Relaxed structures from a DFT study of interstitial H near the interface of HfO2 on Ge(001)

They can include metastable forms and reference structures, such as a clean host or a free molecule. Learned potentials proposed many of the starting structures, and made any amorphous part.

A periodic cell (Ge88H5Hf37O86, charge -1), relaxed in r2SCAN:
216
Lattice="11.3521 0 0 0 11.3521 0 -0.0988 -0.4446 27.7928" pbc="T T T"
Ge 0.37 2.413 0.478
Ge 8.17 5.49 0.544
Ge 5.878 7.926 0.507
Ge 11.104 8.748 0.457
Ge 2.683 0.017 0.638
Ge 3.311 4.965 0.646
Ge 5.126 3.195 0.659
Ge 8.791 11.281 0.683
Ge 9.834 6.996 1.688
Ge 7.09 9.766 1.72
Ge 1.468 4.06 1.944
Ge 4.208 6.862 1.939
Ge 4.218 1.349 1.959
Ge 6.942 4.059 2.048
Ge 1.316 9.858 1.985
Ge 10.096 1.376 2.075
Ge 11.296 5.572 3.166
Ge 5.676 11.191 3.215
Ge 2.781 8.369 3.28
Ge 8.488 8.387 3.251
Ge 8.498 2.711 3.372
Ge 2.781 2.649 3.457
Ge 5.639 5.565 3.464
Ge 0.009 11.225 3.514
Ge 7.076 1.223 4.715
Ge 9.915 4.197 4.723
Ge 1.357 6.935 4.681
Ge 4.237 9.807 4.691
Ge 4.208 4.107 4.813
Ge 7.085 7.022 4.769
Ge 9.865 9.767 4.773
Ge 1.411 1.283 4.905
Ge 5.666 2.668 6.149
Ge 11.313 8.343 6.141
Ge 11.307 2.752 6.194
Ge 2.77 5.547 6.152
Ge 8.499 5.598 6.17
Ge 5.642 8.418 6.165
Ge 2.855 11.194 6.214
Ge 8.461 11.199 6.179
Ge 7.071 4.131 7.545
Ge 4.263 1.287 7.618
Ge 9.876 1.297 7.574
Ge 1.391 4.154 7.615
Ge 4.192 6.98 7.553
Ge 9.913 6.976 7.629
Ge 1.38 9.763 7.562
Ge 7.054 9.815 7.622
Ge 5.615 5.544 8.947
Ge 5.645 -0.133 9.046
Ge 2.834 2.732 9.014
Ge 8.488 2.745 8.986
Ge -0.031 5.544 9.035
Ge 2.773 8.363 9.001
Ge 8.504 8.426 9.039
Ge 11.309 11.201 8.958
Ge 1.378 1.272 10.344
Ge 7.037 6.964 10.349
Ge 7.075 1.335 10.393
Ge 9.933 4.106 10.447
Ge 4.177 9.786 10.407
Ge 4.229 4.182 10.464
Ge 1.353 6.977 10.46
Ge 9.932 9.844 10.498
Ge 2.761 -0.112 11.788
Ge 8.528 0.016 11.848
Ge 0.021 2.637 11.836
Ge 5.673 2.725 11.832
Ge 8.495 5.603 11.759
Ge 5.593 8.341 11.774
Ge 2.72 5.545 11.893
Ge 0 8.399 11.95
Ge 7.023 9.883 13.042
Ge 4.128 1.366 13.158
Ge 7.246 4.062 13.187
Ge 1.34 4.081 13.31
Ge 4.155 6.965 13.279
Ge 9.867 6.951 13.319
Ge 9.977 1.321 13.408
Ge 1.42 9.884 13.355
Ge 5.881 5.656 14.337
Ge 5.5 -0.168 14.398
H 9.872 9.757 14.372
Ge 10.835 5.076 14.516
Ge 8.238 8.4 14.511
Ge 9.133 3.283 14.637
Ge 2.762 2.65 14.728
O 6.787 7.241 14.699
Ge 3.16 8.756 14.66
Ge 10.963 10.85 14.747
O 4.371 10.029 15.223
H 6.32 0.479 15.532
O 4.014 3.443 15.614
O 1.838 1.567 15.753
H 11.256 5.365 15.946
O 5.903 5.296 16.073
O 8.04 8.856 16.238
O 3.016 5.834 16.303
O 2.577 8.551 16.279
O 8.789 3.036 16.368
O 10.853 10.894 16.483
O 8.501 5.98 16.683
Hf 6.636 7.186 16.848
O -0.037 7.991 17.067
O 4.995 8.121 17.182
O 4.31 0.624 17.333
Hf 4.092 4.547 17.368
O 8.068 0.571 17.493
O 5.838 3.086 17.513
Hf 7.547 4.232 17.486
Hf 1.827 6.969 17.454
Hf 4.055 9.862 17.544
O 2.091 10.621 17.64
Hf 2.334 1.272 17.741
O 2.414 3.346 17.914
O 0.287 5.687 17.916
Hf 6.185 1.165 17.969
Hf 0.243 9.778 18.102
Hf 8.177 9.913 18.148
Hf 9.848 6.818 18.203
O 6.12 10.333 18.183
O 5.868 5.687 18.385
Hf 9.743 1.642 18.512
O 7.664 7.774 18.525
O 0.502 1.311 18.65
O 2.864 5.695 18.829
O 10.528 3.564 18.948
O 9.848 11.003 18.888
O 8.092 2.782 19.011
O 8.352 5.306 18.979
O 1.814 8.337 18.966
O 9.875 8.73 18.981
Hf 1.062 4.242 19.15
O 3.977 9.884 19.566
O 5.763 1 19.878
O 2.868 1.128 19.869
O 4.265 3.767 19.942
Hf 6.825 6.494 19.94
O 10.235 6.257 20.122
O 7.763 10.225 20.14
O 0.574 10.305 20.104
Hf 9.177 4.127 20.461
O 5.997 8.21 20.529
Hf 5.746 10.278 20.584
O 10.119 1.543 20.676
Hf 0.984 0.933 20.808
O 1.261 2.961 20.77
Hf 3.44 5.46 20.81
Hf 2.425 9.125 20.761
Hf 4.414 2.091 20.924
O 1.324 5.462 20.895
Hf 9.644 10.236 20.906
O 7.898 5.496 21.339
O 3.381 7.395 21.311
O 5.408 5.811 21.466
O 10.523 4.404 21.936
Hf 10.952 6.681 21.931
O 9.494 8.488 21.907
O 8.161 3.082 22.037
O 4.195 9.59 22.04
O 0.883 8.311 22.07
O 1.998 10.854 22.06
O 5.427 0.349 22.265
O 10.846 -0.251 22.357
O 8.344 0.122 22.407
Hf 5.171 7.782 22.404
O 3.193 1.775 22.507
Hf 1.033 3.979 22.547
O 3.073 4.459 22.546
O 5.36 3.153 22.596
Hf 9.566 1.711 22.71
Hf 6.817 4.513 22.736
O 6.752 9.218 22.78
O 0.34 2.026 23.143
Hf 3.64 -0.11 23.331
O 9.567 6.441 23.441
O 6.766 6.714 23.383
Hf 0.633 9.802 23.435
O 0.805 5.844 23.491
Hf 8.386 8.176 23.688
Hf 6.785 -0.233 23.779
Hf 3.809 3.253 23.991
O 4.592 7.49 24.33
O 2.489 9.764 24.264
O 9.584 3.389 24.445
O 10.376 8.982 24.45
O 1.757 3.681 24.6
O 9.563 0.933 24.672
O 7.349 4.602 24.684
O 5 10.473 24.676
O 6.974 1.556 24.795
O 2.977 1.398 24.916
O 4.793 4.729 24.919
O 8.043 9.895 24.911
O 0.402 -0.235 25.115
Hf 0.993 1.721 25.078
Hf 9.324 5.364 25.099
Hf 6.06 6.286 25.288
Hf 1.448 5.724 25.426
O 8.107 7.011 25.51
Hf 3.673 8.842 25.596
Hf 9.818 10.537 25.614
Hf 8.497 2.312 25.738
O 2.21 7.495 25.811
O 11 5.703 26.137
O 11.08 2.333 26.635
O 5.254 7.801 26.664
O 2.537 4.814 26.889
H 0.343 7.952 26.944
O 8.6 0.501 27.016
H 5.508 2.343 27.049
O 8.625 4.089 26.961
O 3.38 9.939 27.262
O 1.511 0.803 27.648
O 6.69 6.014 27.633
O 9.905 9.689 27.617

A periodic cell (Ge88H5Hf37O86, charge +1), relaxed in r2SCAN:
216
Lattice="11.3521 0 0 0 11.3521 0 -0.0988 -0.4446 27.7928" pbc="T T T"
Ge 0.399 2.443 0.528
Ge 8.232 5.497 0.549
Ge 5.939 7.903 0.502
Ge 11.173 8.726 0.531
Ge 2.69 0.053 0.612
Ge 3.361 4.987 0.615
Ge 5.172 3.22 0.664
Ge 8.85 11.262 0.729
Ge 9.866 7.005 1.728
Ge 7.119 9.77 1.727
Ge 4.244 1.37 1.939
Ge 1.511 4.114 1.939
Ge 4.242 6.883 1.933
Ge 1.358 9.907 2.013
Ge 10.133 1.389 2.11
Ge 6.984 4.085 2.055
Ge 11.334 5.6 3.191
Ge 5.702 11.218 3.21
Ge 2.83 8.41 3.284
Ge 8.517 8.411 3.273
Ge 2.821 2.686 3.447
Ge 8.531 2.741 3.386
Ge 5.673 5.595 3.464
Ge 0.053 11.259 3.552
Ge 7.098 1.26 4.715
Ge 9.945 4.229 4.738
Ge 1.391 6.986 4.686
Ge 4.271 9.847 4.704
Ge 4.237 4.146 4.814
Ge 7.105 7.055 4.785
Ge 9.893 9.806 4.786
Ge 1.454 1.337 4.92
Ge 5.693 2.712 6.152
Ge -0.011 2.802 6.207
Ge 2.8 5.597 6.153
Ge 8.525 5.636 6.181
Ge -0.009 8.392 6.151
Ge 5.67 8.464 6.18
Ge 2.89 11.239 6.229
Ge 8.49 11.249 6.179
Ge 4.295 1.342 7.629
Ge 9.902 1.352 7.578
Ge 1.408 4.223 7.621
Ge 7.087 4.178 7.559
Ge 4.207 7.035 7.564
Ge 9.929 7.035 7.628
Ge 1.402 9.816 7.579
Ge 7.083 9.876 7.62
Ge -0.029 -0.094 8.968
Ge 2.849 2.793 9.002
Ge 8.519 2.804 8.994
Ge -0.01 5.63 9.039
Ge 5.63 5.603 8.957
Ge 2.792 8.417 9.024
Ge 8.518 8.487 9.036
Ge 5.692 -0.068 9.051
Ge 1.399 1.339 10.336
Ge 7.135 1.382 10.415
Ge 9.939 4.208 10.441
Ge 7.038 7.047 10.353
Ge 4.216 9.86 10.398
Ge 4.232 4.236 10.458
Ge 1.353 7.05 10.497
Ge 9.955 9.88 10.502
Ge 2.779 -0.062 11.761
Ge 0.015 2.721 11.797
Ge 5.721 2.81 11.798
Ge 8.498 5.715 11.767
Ge 5.589 8.405 11.796
Ge 8.56 0.022 11.882
Ge 2.727 5.601 11.903
Ge 0.033 8.516 12.002
Ge 4.205 1.411 13.089
Ge 7.009 9.944 13.101
Ge 7.187 4.215 13.175
Ge 1.291 4.164 13.316
Ge 4.078 7.086 13.296
Ge 9.965 1.443 13.371
Ge 9.879 7.049 13.353
Ge 1.337 10.142 13.386
Ge 5.457 -0.128 14.447
Ge 5.773 5.753 14.365
Ge 2.712 2.595 14.592
Ge 9.032 3.381 14.562
Ge 10.779 5.129 14.554
Ge 8.148 8.4 14.572
Ge 3.039 8.9 14.662
O 6.698 7.297 14.797
Ge 0.151 0.487 15.071
O 4.335 10.067 15.3
O 1.865 1.158 15.362
H 6.238 0.571 15.562
H 11.099 9.493 15.639
H 11.196 5.374 15.993
O 3.506 2.958 16.113
O 5.688 5.319 16.101
O 10.928 10.348 16.062
O 8.543 3.074 16.277
O 2.849 5.721 16.323
O 2.504 8.585 16.318
O 8.01 8.839 16.317
O 10.982 1.565 16.433
O 8.331 5.975 16.721
Hf 6.546 7.21 16.938
O 11.242 7.987 17.115
O 7.904 0.485 17.211
O 4.893 8.127 17.336
O 4.314 0.61 17.365
O 5.65 3.099 17.518
Hf 7.365 4.282 17.498
Hf 3.903 4.508 17.499
Hf 1.737 6.945 17.458
Hf 2.52 1.422 17.579
Hf 3.954 9.852 17.6
O 1.9 10.882 17.59
Hf 9.534 1.711 17.76
Hf 6.189 1.22 18.024
O 0.15 5.687 17.965
O 2.032 3.368 18.058
Hf 9.739 6.905 18.203
Hf 0.232 9.793 18.166
Hf 8.163 9.976 18.151
O 6.081 10.341 18.283
O 5.892 5.686 18.446
O 9.959 -0.102 18.517
O 7.684 7.739 18.582
O 7.851 2.592 18.826
O 2.801 5.793 18.842
O 10.418 3.188 18.922
O 1.779 8.471 18.927
O 8.407 5.123 19.021
O 9.821 8.925 18.971
Hf 0.739 4.249 19.278
O 3.927 9.955 19.602
O 2.648 1.196 19.673
O 4.122 3.803 19.769
O 5.61 1.016 19.907
Hf 6.881 6.419 20.023
O 10.16 6.579 20.079
O 7.822 10.431 20.118
O 0.471 10.493 20.133
Hf 8.955 3.687 20.466
O 6.09 8.192 20.574
Hf 5.769 10.275 20.589
Hf 4.199 2.118 20.782
O 1.2 2.928 20.808
Hf 3.349 5.468 20.797
Hf 2.442 9.11 20.803
O 1.221 5.511 20.923
O 10.192 1.361 20.966
Hf 9.706 10.37 20.956
Hf 0.99 0.931 21.222
O 7.788 5.173 21.328
O 3.369 7.387 21.305
O 5.338 5.769 21.445
O 10.439 4.342 21.636
Hf 10.889 6.722 21.87
O 9.513 8.588 21.936
O 0.892 8.261 22.035
O 4.247 9.548 22.02
O 8.054 2.862 22.134
O 2.046 10.715 22.11
O 5.488 0.275 22.333
O 3.04 1.63 22.357
Hf 5.186 7.737 22.416
O 8.432 -0.036 22.523
O 5.212 3.036 22.452
O 2.931 4.352 22.451
Hf 0.882 3.977 22.576
O 10.95 10.96 22.554
Hf 6.674 4.381 22.811
Hf 9.511 1.6 22.881
O 6.761 9.168 22.867
O 0.382 1.954 23.132
O 9.502 6.406 23.342
O 6.782 6.65 23.324
Hf 3.701 -0.179 23.354
O 0.662 5.783 23.522
Hf 0.699 9.622 23.55
Hf 8.412 8.18 23.683
Hf 6.81 -0.292 23.851
Hf 3.705 3.187 23.898
O 2.612 9.641 24.228
O 4.621 7.434 24.335
O 9.728 3.389 24.436
O 10.429 8.846 24.538
O 1.706 3.627 24.596
O 4.917 4.637 24.588
O 7.395 1.505 24.699
O 7.419 4.575 24.687
O 9.958 0.935 24.832
O 2.953 1.345 24.81
O 5.04 10.475 24.756
Hf 9.355 5.366 25.043
O 8.135 9.883 24.957
Hf 0.916 1.592 25.126
Hf 6.124 6.248 25.249
O 0.567 10.927 25.245
Hf 1.417 5.671 25.443
O 8.11 6.998 25.469
Hf 3.695 8.763 25.649
Hf 9.914 10.436 25.688
O 2.189 7.452 25.769
Hf 8.779 2.294 25.86
O 10.988 5.685 26.176
O 11.049 2.354 26.69
O 5.294 7.747 26.653
O 2.676 4.809 26.803
O 8.694 0.458 27.039
H 5.551 2.393 27.043
O 8.691 4.094 26.962
H 0.414 7.919 27.021
O 3.343 9.921 27.247
O 1.541 0.872 27.604
O 6.75 5.998 27.613
O 9.961 9.65 27.671

A periodic cell (Ge88H5Hf37O86, charge +1), relaxed in r2SCAN:
216
Lattice="11.3521 0 0 0 11.3521 0 -0.0988 -0.4446 27.7928" pbc="T T T"
Ge 0.382 2.428 0.517
Ge 8.219 5.503 0.547
Ge 5.923 7.918 0.511
Ge 11.158 8.735 0.5
Ge 2.685 0.052 0.628
Ge 3.358 4.979 0.596
Ge 5.171 3.21 0.654
Ge 8.839 11.26 0.713
Ge 9.87 7.003 1.714
Ge 7.122 9.767 1.731
Ge 4.247 1.366 1.943
Ge 1.508 4.101 1.921
Ge 4.238 6.869 1.93
Ge 6.983 4.075 2.047
Ge 1.351 9.889 2.003
Ge 10.127 1.373 2.104
Ge -0.012 5.591 3.177
Ge 5.706 11.21 3.211
Ge 2.827 8.394 3.277
Ge 8.524 8.401 3.267
Ge 2.821 2.682 3.44
Ge 8.533 2.729 3.38
Ge 5.676 5.582 3.459
Ge 0.053 11.243 3.543
Ge 7.11 1.242 4.716
Ge 9.959 4.212 4.728
Ge 1.401 6.963 4.682
Ge 4.279 9.828 4.695
Ge 4.248 4.129 4.81
Ge 7.118 7.036 4.776
Ge 9.905 9.786 4.784
Ge 1.462 1.318 4.91
Ge 5.706 2.692 6.148
Ge 0.006 8.368 6.146
Ge 0.001 2.779 6.202
Ge 2.817 5.576 6.151
Ge 8.541 5.615 6.174
Ge 5.684 8.442 6.17
Ge 2.904 11.221 6.219
Ge 8.506 11.225 6.179
Ge 4.316 1.313 7.623
Ge 9.919 1.325 7.58
Ge 7.111 4.15 7.551
Ge 1.438 4.186 7.614
Ge 4.234 7.007 7.56
Ge 9.955 7.003 7.625
Ge 1.426 9.788 7.568
Ge 7.106 9.839 7.616
Ge 0.001 -0.125 8.961
Ge 5.721 -0.098 9.04
Ge 2.88 2.76 9.007
Ge 8.534 2.773 8.996
Ge 0.019 5.584 9.028
Ge 5.663 5.573 8.951
Ge 2.822 8.392 9.014
Ge 8.545 8.448 9.036
Ge 1.425 1.304 10.338
Ge 7.146 1.351 10.421
Ge 9.976 4.16 10.436
Ge 7.084 6.992 10.36
Ge 4.256 9.828 10.387
Ge 4.273 4.206 10.458
Ge 1.391 7.006 10.472
Ge 9.973 9.863 10.493
Ge 2.833 -0.083 11.754
Ge 0.048 2.677 11.807
Ge 5.738 2.77 11.826
Ge 8.552 5.651 11.779
Ge 5.648 8.38 11.777
Ge 8.588 0.008 11.886
Ge 2.767 5.567 11.892
Ge 0.026 8.431 11.954
Ge 4.222 1.377 13.143
Ge 7.067 9.902 13.098
Ge 7.298 4.1 13.196
Ge 1.347 4.12 13.299
Ge 4.193 7.003 13.258
Ge 1.494 9.9 13.289
Ge 10.032 1.366 13.403
Ge 9.927 6.993 13.363
Ge 5.903 5.685 14.314
Ge 5.517 -0.166 14.437
Ge 2.66 2.517 14.639
Ge 9.168 3.309 14.645
Ge 10.871 5.1 14.56
Ge 8.241 8.38 14.573
O 6.811 7.238 14.736
Ge 3.175 8.758 14.667
Ge 0.261 0.063 14.791
O 4.33 10.074 15.25
O 1.617 1.189 15.373
H 6.305 0.494 15.574
O 5.784 5.267 16.036
H -0.055 5.351 15.996
O 3.34 2.923 16.198
O 10.989 10.644 16.221
O 2.922 5.745 16.336
O 2.535 8.57 16.287
O 8.062 8.8 16.306
O 8.816 2.993 16.399
H 1.897 10.59 16.574
O 8.427 5.913 16.708
Hf 6.598 7.145 16.878
O 11.233 7.979 17.106
O 5.011 8.179 17.15
O 7.949 0.497 17.291
O 4.288 0.639 17.367
O 5.709 3.102 17.456
Hf 7.446 4.215 17.489
Hf 3.95 4.56 17.536
Hf 1.772 6.98 17.465
O 2.047 10.744 17.517
Hf 4.126 9.909 17.604
Hf 2.297 1.585 17.699
O 0.29 1.555 17.787
O 0.217 5.687 17.897
Hf 6.163 1.211 18.001
Hf 9.657 1.688 18.049
Hf 0.109 9.791 18.106
O 2.162 3.551 18.226
Hf 9.77 6.867 18.18
Hf 8.119 9.936 18.164
O 6.08 10.345 18.258
O 5.833 5.681 18.37
O 7.653 7.713 18.559
O 9.799 -0.225 18.734
O 7.889 2.607 18.893
O 2.946 5.94 18.853
O 1.689 8.466 18.937
O 10.285 3.436 19.017
O 8.257 5.178 19.041
O 9.812 8.83 18.964
Hf 0.68 4.313 19.324
O 3.919 9.923 19.59
O 2.65 1.202 19.705
O 4.21 3.814 19.846
O 5.626 0.996 19.899
Hf 6.774 6.437 19.983
O 10.209 6.382 20.046
O 0.506 10.512 20.073
O 7.76 10.32 20.152
Hf 8.908 3.868 20.518
O 5.985 8.19 20.539
Hf 5.745 10.28 20.648
Hf 4.255 2.114 20.828
O 1.152 2.95 20.809
Hf 3.345 5.489 20.803
Hf 2.385 9.127 20.767
O 10.174 1.368 20.877
O 1.219 5.523 20.93
Hf 9.667 10.401 20.914
Hf 0.972 0.945 21.155
O 3.315 7.406 21.343
O 7.752 5.327 21.378
O 5.3 5.795 21.487
O 10.407 4.348 21.763
Hf 10.862 6.732 21.874
O 9.484 8.566 21.889
O 0.845 8.286 22.021
O 4.196 9.579 22.033
O 8.018 2.943 22.139
O 2.003 10.745 22.103
O 5.425 0.332 22.32
O 3.031 1.671 22.373
Hf 5.131 7.773 22.421
O 8.38 0.052 22.48
O 5.214 3.055 22.492
O 2.925 4.378 22.476
O 10.898 10.982 22.504
Hf 0.881 3.987 22.588
Hf 9.505 1.662 22.82
Hf 6.637 4.447 22.832
O 6.719 9.239 22.772
O 0.35 1.963 23.118
O 6.751 6.73 23.349
Hf 3.646 -0.151 23.357
O 9.485 6.439 23.355
O 0.657 5.821 23.518
Hf 0.654 9.66 23.519
Hf 8.373 8.206 23.634
Hf 6.77 -0.237 23.83
Hf 3.696 3.217 23.91
O 2.552 9.678 24.25
O 4.59 7.469 24.348
O 9.683 3.407 24.443
O 10.382 8.881 24.503
O 1.672 3.646 24.6
O 4.907 4.687 24.58
O 7.266 1.542 24.748
O 7.396 4.625 24.696
O 5.009 10.492 24.732
O 9.85 0.949 24.773
O 2.915 1.367 24.825
O 8.08 9.905 24.903
Hf 0.89 1.622 25.103
Hf 9.334 5.396 25.051
O 0.496 -0.382 25.215
Hf 6.109 6.299 25.266
Hf 1.403 5.696 25.437
O 8.097 7.036 25.472
Hf 3.666 8.793 25.645
Hf 9.859 10.464 25.652
Hf 8.713 2.307 25.836
O 2.173 7.47 25.794
O 10.977 5.701 26.178
O 11.025 2.329 26.681
O 5.272 7.777 26.668
O 2.679 4.813 26.785
O 8.662 0.46 27.028
H 5.554 2.372 27.038
O 8.672 4.106 26.959
H 0.409 7.937 26.994
O 3.35 9.937 27.261
O 1.529 0.856 27.621
O 6.739 6.017 27.619
O 9.94 9.654 27.642

A periodic cell (Ge88H5Hf37O86, charge +1), relaxed in r2SCAN:
216
Lattice="11.3521 0 0 0 11.3521 0 -0.0988 -0.4446 27.7928" pbc="T T T"
Ge 0.391 2.435 0.525
Ge 8.231 5.498 0.54
Ge 5.941 7.905 0.502
Ge 11.167 8.726 0.515
Ge 2.684 0.056 0.609
Ge 3.367 4.975 0.609
Ge 5.176 3.211 0.655
Ge 8.845 11.258 0.722
Ge 9.869 7.002 1.717
Ge 7.122 9.765 1.727
Ge 4.245 1.366 1.933
Ge 1.511 4.107 1.929
Ge 4.243 6.877 1.922
Ge 6.988 4.08 2.042
Ge 1.355 9.902 1.998
Ge 10.133 1.378 2.106
Ge 11.336 5.596 3.179
Ge 5.701 11.212 3.203
Ge 2.831 8.407 3.267
Ge 8.522 8.403 3.267
Ge 2.822 2.68 3.438
Ge 8.533 2.737 3.374
Ge 5.677 5.589 3.453
Ge 0.057 11.248 3.543
Ge 7.103 1.253 4.702
Ge 9.95 4.221 4.726
Ge 1.397 6.983 4.669
Ge 4.272 9.837 4.693
Ge 4.243 4.138 4.802
Ge 7.11 7.045 4.776
Ge 9.903 9.795 4.777
Ge 1.459 1.325 4.911
Ge 5.7 2.704 6.14
Ge 2.807 5.595 6.131
Ge 0 8.38 6.142
Ge -0.007 2.791 6.193
Ge 8.53 5.624 6.173
Ge 5.675 8.455 6.167
Ge 2.896 11.228 6.222
Ge 8.501 11.244 6.16
Ge 4.216 7.021 7.549
Ge 4.307 1.331 7.616
Ge 9.905 1.345 7.568
Ge 1.417 4.218 7.591
Ge 7.096 4.163 7.552
Ge 9.941 7.018 7.618
Ge 1.406 9.806 7.572
Ge 7.1 9.867 7.593
Ge 5.639 5.587 8.945
Ge -0.028 -0.101 8.959
Ge 5.725 -0.074 9.027
Ge 2.858 2.796 8.971
Ge 8.527 2.792 8.995
Ge -0.002 5.6 9.025
Ge 2.802 8.401 9.007
Ge 8.53 8.479 9.012
Ge 1.412 1.348 10.299
Ge 7.066 7.026 10.327
Ge 7.15 1.37 10.427
Ge 4.245 4.213 10.448
Ge 4.252 9.848 10.35
Ge 9.954 4.182 10.45
Ge 1.356 7.026 10.47
Ge 9.953 9.867 10.491
Ge 2.81 -0.064 11.672
Ge 0.024 2.68 11.814
Ge 5.727 2.795 11.813
Ge 8.521 5.711 11.764
Ge 5.62 8.39 11.754
Ge 8.569 0.007 11.905
Ge 2.728 5.574 11.878
Ge 0.055 8.509 11.961
Ge 4.194 1.38 13.08
Ge 7.002 9.917 13.104
Ge 7.206 4.212 13.176
Ge 4.112 7.059 13.234
Ge 1.298 4.146 13.312
Ge 9.899 7.059 13.344
Ge 1.302 10.227 13.261
Ge 9.992 1.4 13.43
Ge 5.412 -0.184 14.45
Ge 5.798 5.763 14.369
Ge 3.036 8.941 14.416
Ge 10.793 5.134 14.54
Ge 2.704 2.566 14.593
Ge 9.052 3.375 14.574
Ge 8.165 8.399 14.587
O 6.684 7.321 14.815
Ge 0.129 0.481 15.214
O 4.231 10.035 15.302
O 1.864 1.142 15.403
H 6.195 0.476 15.582
H 1.223 8.953 15.817
O 2.051 8.417 15.885
H 11.207 5.389 15.977
O 3.511 2.959 16.106
O 5.693 5.34 16.109
O 11.236 10.333 16.096
O 8.546 3.115 16.3
O 7.986 8.868 16.322
O 2.87 5.734 16.363
O 11.003 1.688 16.494
O 8.281 6.035 16.725
Hf 6.477 7.262 16.949
O 7.91 0.527 17.225
O 11.223 7.954 17.21
O 4.72 8.125 17.222
O 4.366 0.681 17.383
O 5.656 3.133 17.531
Hf 7.349 4.331 17.475
Hf 3.888 4.486 17.515
Hf 1.691 6.892 17.498
Hf 2.539 1.402 17.563
O 2.071 10.8 17.614
Hf 4.078 9.938 17.71
Hf 9.538 1.757 17.795
O 0.124 5.659 17.985
Hf 6.227 1.274 18.072
O 2.043 3.332 18.064
Hf 0.226 9.817 18.086
Hf 8.176 9.999 18.136
Hf 9.705 6.923 18.229
O 6.091 10.342 18.232
O 5.833 5.74 18.45
O 9.971 -0.09 18.483
O 7.641 7.774 18.585
O 7.842 2.631 18.849
O 2.723 5.71 18.88
O 1.881 8.471 18.854
O 10.406 3.229 18.962
O 8.361 5.163 19.018
O 9.813 8.952 18.987
Hf 0.769 4.239 19.294
O 2.647 1.186 19.685
O 3.999 9.987 19.693
O 4.128 3.785 19.806
O 5.639 0.995 19.941
Hf 6.846 6.437 20.028
O 10.135 6.565 20.097
O 0.502 10.494 20.098
O 7.83 10.452 20.105
Hf 8.938 3.746 20.472
O 6.058 8.193 20.58
Hf 5.826 10.281 20.723
Hf 4.201 2.086 20.802
O 1.198 2.929 20.826
Hf 3.338 5.448 20.826
Hf 2.439 9.118 20.778
O 10.2 1.327 20.946
Hf 9.727 10.371 20.922
O 1.199 5.505 20.957
Hf 0.997 0.921 21.214
O 7.769 5.209 21.343
O 3.363 7.385 21.265
O 5.32 5.763 21.473
O 10.417 4.327 21.683
Hf 10.89 6.721 21.879
O 9.503 8.599 21.922
O 0.893 8.261 22.022
O 8.037 2.877 22.117
O 4.214 9.533 22.083
O 2.037 10.71 22.117
O 5.455 0.296 22.366
O 3.027 1.632 22.375
Hf 5.151 7.739 22.426
O 8.403 -0.005 22.526
O 5.198 3.032 22.466
O 2.915 4.368 22.49
O 10.941 10.945 22.536
Hf 0.864 3.968 22.599
Hf 6.654 4.385 22.814
O 6.737 9.232 22.784
Hf 9.508 1.61 22.854
O 0.371 1.941 23.136
O 9.49 6.427 23.334
O 6.778 6.708 23.327
Hf 3.672 -0.181 23.389
O 0.637 5.778 23.548
Hf 0.684 9.617 23.543
Hf 8.391 8.195 23.648
Hf 6.797 -0.26 23.881
Hf 3.701 3.191 23.915
O 4.603 7.426 24.343
O 2.581 9.649 24.265
O 9.715 3.393 24.431
O 10.406 8.849 24.522
O 1.687 3.616 24.61
O 4.928 4.644 24.577
O 7.336 1.531 24.737
O 7.42 4.604 24.67
O 9.913 0.93 24.807
O 2.942 1.343 24.83
O 5.032 10.467 24.769
O 8.102 9.874 24.939
Hf 9.358 5.379 25.035
Hf 0.905 1.589 25.132
O 0.533 10.93 25.237
Hf 6.133 6.265 25.253
Hf 1.407 5.661 25.46
O 8.114 7.01 25.463
Hf 3.683 8.755 25.663
Hf 9.889 10.436 25.673
O 2.184 7.438 25.791
Hf 8.768 2.298 25.857
O 10.979 5.679 26.195
O 11.028 2.338 26.686
O 5.299 7.758 26.653
O 2.689 4.786 26.791
O 8.681 4.099 26.947
O 8.68 0.45 27.029
H 5.549 2.385 27.032
H 0.406 7.924 27.004
O 3.343 9.918 27.254
O 1.536 0.871 27.591
O 6.749 6.001 27.602
O 9.95 9.647 27.655
